Computed values

[r²SCAN] zinc-blende indium(III) phosphide [F4̄3m], P on the In site, charge 0, C3v symmetry, local vibrational mode: the 4th highest of 6, mostly of atoms other than the defect's P, 2-fold degenerate, in a phonon gap: share of the mode's kinetic energy (on a P 2.26 Å from the defect's P, the highest in share of 3 such) = 0.30, share of the mode's kinetic energy (on a P 2.26 Å from the defect's P, the 2nd highest in share of 3 such) = 0.28, share of the mode's kinetic energy (on a P 2.26 Å from the defect's P, the 3rd highest in share of 3 such) = 0.17, share of the mode's kinetic energy (on the defect's P) = 0.05
[r²SCAN] 4H-SiC [P63mc], Mg on Si's site next to vanadium (V, which isn't a vacancy) on Si's site, 4H polytype, charge -1, Cs symmetry, local vibrational mode: the 3rd highest of 5, mostly of atoms other than the defect's Mg, in a phonon gap (remark: the structure may be metastable in r2SCAN): share of the mode's kinetic energy (on a C 2.07 Å from the defect's Mg, the higher in share of 2 such) = 0.21, share of the mode's kinetic energy (on a C 2.07 Å from the defect's Mg, the lower in share of 2 such) = 0.17, share of the mode's kinetic energy (on a nearby C) = 0.13, share of the mode's kinetic energy (on the defect's Mg) = 0.06